crystal; symmetry; system; method; result
Al2Ga2PSb3; Cm, monoclinic; -; r2SCAN meta-GGA; formation energy from the elements -0.30 eV/atom
gadolinium orthovanadate; P4/nbm, tetragonal; -1% uniaxial strain along [110]; HISS; calculated electronic band gap 4.56 eV
Ti2Pt2AlSb; I-42d; -; DFT (PBEsol); average volume per atom 18.5 Å3/atom
C2NbSi; R3m, rhombohedral; -; r2SCAN meta-GGA; formation energy from the elements 0.02 eV/atom